We ran harmonic transition-state theory on RPBE//rev-vdW-DF2 on the reaction Mo((CH3)3CN)2Cl2* + Al(CH3)2* → Mo((CH3)3CN)2Cl* + Al(CH3)2Cl* on Mo(110) (remark: a lower path, on which other bonds change too, may exist; the barrier may be far too high, as the path may not begin at the reactant's lowest pose; further bonds break past the saddle) and found that its log10 of the forward rate constant in s⁻¹ (200 °C, per site at unit coverages) is 0.5, its log10 of the forward rate constant in s⁻¹ (300 °C, per site at unit coverages) is 2.6, its log10 of the forward rate constant in s⁻¹ (400 °C, per site at unit coverages) is 4.0 and its log10 of the backward rate constant in s⁻¹ (300 °C, per site at unit coverages) is 6.5. When the splitting of the cyclic adsorbate CH2CHCHCHCHCH into adsorbed C6H6 and one hydrogen adatom on the (10-11) face of ruthenium is calculated with harmonic transition-state theory on rev-vdW-DF2 (remark: this method missed its lab check on barriers; the saddle is mainly another motion than the bond's breaking), the log10 of the forward rate constant in s⁻¹ (200 °C) is 10.2, the log10 of the forward rate constant in s⁻¹ (300 °C) is 10.6, the log10 of the forward rate constant in s⁻¹ (400 °C) is 10.9 and the log10 of the backward rate constant in s⁻¹ (300 °C, per site at unit coverages) is 2.7. When H atom transfer from adsorbed CH3NH to the Si-terminated (112) surface of tetragonal MoSi2, leaving CH3N* is calculated with harmonic transition-state theory on r2SCAN+rVV10//rev-vdW-DF2 (remark: the same calculation in rev-vdW-DF2 missed its lab check on barriers), the log10 of the forward rate constant in s⁻¹ (200 °C) is -3.9, the log10 of the forward rate constant in s⁻¹ (300 °C) is -1.1, the log10 of the forward rate constant in s⁻¹ (400 °C) is 0.8 and the log10 of the backward rate constant in s⁻¹ (300 °C, per site at unit coverages) is -1.7. We ran harmonic transition-state theory on rev-vdW-DF2 on NCCN(ads) → CCN(ads) + N(ads) on the Ir(211) surface (remark: this method missed its lab check on barriers) and found that its log10 of the forward rate constant in s⁻¹ (200 °C) is 7.4, its log10 of the forward rate constant in s⁻¹ (300 °C) is 8.4, its log10 of the forward rate constant in s⁻¹ (400 °C) is 9.1 and its log10 of the backward rate constant in s⁻¹ (300 °C, per site at unit coverages) is 0.4. We ran harmonic transition-state theory on RPBE//rev-vdW-DF2 on the splitting of surface-bound SiHCl3 into surface-bound SiCl3 and one hydrogen adatom on the silicon/titanium-terminated (131) face of C54 TiSi2 (a-axis shortest, c-axis longest) (remark: further bonds break past the saddle) and found that its log10 of the forward rate constant in s⁻¹ (200 °C) is 12.1, its log10 of the forward rate constant in s⁻¹ (300 °C) is 12.3, its log10 of the forward rate constant in s⁻¹ (400 °C) is 12.4, its log10 of the backward rate constant in s⁻¹ (300 °C, per site at unit coverages) is 2.8 and its log10 of the reaction probability per collision from the gas (300 °C) is -4.3. We ran harmonic transition-state theory on r2SCAN+rVV10//rev-vdW-DF2 on the decomposition of *Rh(CH2CHCH2)3 to *Rh(CH2CHCH2)2 and *CH2CHCH2 on NH-modified Rh(111) (NH coverage 5.7 nm⁻²) (1.57 nm² cell) (remark: the same calculation in rev-vdW-DF2 missed its lab check on clean surfaces' barriers; no saddle, and the path may rise further; the slab's lower magnetic state isn't used; may be too fast, as any rise to the separated fragments isn't counted) and found that its log10 of the forward rate constant in s⁻¹ (200 °C) is 6.5, its log10 of the forward rate constant in s⁻¹ (300 °C) is 7.6 and its log10 of the forward rate constant in s⁻¹ (400 °C) is 8.4. When the reaction Co(CH3NC(CH3)NCH2)* → Co* + CH3NC(CH3)NCH2* on Co/Si-terminated CoSi(100) precovered with 6.8 SiCl per nm² (1.17 nm² cell) is calculated with harmonic transition-state theory on r2SCAN+rVV10//rev-vdW-DF2 (remark: the same calculation in rev-vdW-DF2 missed its lab check on clean surfaces' barriers; the energy of spin polarization is rev-vdW-DF2's; the layer has a lower arrangement that the search missed; the saddle has no imaginary mode on a rigid slab; the layer rearranges into a lower form than its reference; the slab's lower magnetic state isn't used), the log10 of the forward rate constant in s⁻¹ (200 °C) is 10.8, the log10 of the forward rate constant in s⁻¹ (300 °C) is 11.2 and the log10 of the forward rate constant in s⁻¹ (400 °C) is 11.4. When the reaction Ir(Me-amd)(CO)2* → Ir(CO)2* + Me-amd* on Al/Ir-terminated IrAl(110) (Me-amd: N,N'-dimethylacetamidinate) is calculated with harmonic transition-state theory on optB88-vdW//rev-vdW-DF2 (remark: the same calculation in rev-vdW-DF2 missed its lab check on barriers), the log10 of the forward rate constant in s⁻¹ (200 °C) is 9.9, the log10 of the forward rate constant in s⁻¹ (300 °C) is 10.4, the log10 of the forward rate constant in s⁻¹ (400 °C) is 10.7, the log10 of the backward rate constant in s⁻¹ (300 °C, per site at unit coverages) is 6.3 and the log10 of the reaction probability per collision from the gas (300 °C) is 0.0. We ran harmonic transition-state theory on RPBE//rev-vdW-DF2 on CH3N(CH3)CHCH(CH3)O* → CH3CHCHN(CH3)CH3* + O* on Ni/Si-terminated NiSi(111) and found that its log10 of the forward rate constant in s⁻¹ (200 °C) is 2.9, its log10 of the forward rate constant in s⁻¹ (300 °C) is 4.8, its log10 of the forward rate constant in s⁻¹ (400 °C) is 6.1 and its log10 of the backward rate constant in s⁻¹ (300 °C, per site at unit coverages) is -3.8. When loss of one H atom from adsorbed CH3CH(CH3)NCH2 to the surface, forming CH3CH(CH3)NCH* and H*, on Si-terminated CoSi2(111) is calculated with harmonic transition-state theory on rev-vdW-DF2 (remark: this method missed its lab check on barriers), the log10 of the forward rate constant in s⁻¹ (200 °C) is 8.0, the log10 of the forward rate constant in s⁻¹ (300 °C) is 9.0, the log10 of the forward rate constant in s⁻¹ (400 °C) is 9.7, the log10 of the backward rate constant in s⁻¹ (300 °C, per site at unit coverages) is 5.7 and the log10 of the reaction probability per collision from the gas (300 °C) is 0.0. We ran harmonic transition-state theory on RPBE//rev-vdW-DF2 on the reaction ring-C6* → chain-C6* on Ni-terminated δ-Ni2Si(100) (axes b < a < c) (chain-C6: a chain of bare carbon atoms, ring-C6: a ring of bare carbon atoms) and found that its log10 of the forward rate constant in s⁻¹ (200 °C) is 10.4, its log10 of the forward rate constant in s⁻¹ (300 °C) is 10.9, its log10 of the forward rate constant in s⁻¹ (400 °C) is 11.3 and its log10 of the backward rate constant in s⁻¹ (300 °C) is -7.1. We ran harmonic transition-state theory on r2SCAN+rVV10//rev-vdW-DF2 on the surface step AlI3* + NiCl2* → AlClI3* + NiCl* on the Al/Ni-terminated (110) face of NiAl (remark: the same calculation in rev-vdW-DF2 missed its lab check on barriers; close to its periodic image, so may depend on the cell's size; only an estimate, as no saddle converged; further bonds break past the saddle) and found that its log10 of the forward rate constant in s⁻¹ (200 °C, per site at unit coverages) is 9.2, its log10 of the forward rate constant in s⁻¹ (300 °C, per site at unit coverages) is 9.7 and its log10 of the forward rate constant in s⁻¹ (400 °C, per site at unit coverages) is 10.0. When the reaction TaH3Cp2* + H* → TaH3(Cp)* + CpH* on Si-terminated TaSi2(10-12) is calculated with harmonic transition-state theory on optB88-vdW//rev-vdW-DF2 (remark: the same calculation in rev-vdW-DF2 missed its lab check on barriers; a lower path, on which other bonds change too, may exist; only an estimate, as no saddle converged; further bonds break past the saddle), the log10 of the forward rate constant in s⁻¹ (200 °C, per site at unit coverages) is -3.9, the log10 of the forward rate constant in s⁻¹ (300 °C, per site at unit coverages) is -0.9 and the log10 of the forward rate constant in s⁻¹ (400 °C, per site at unit coverages) is 1.2.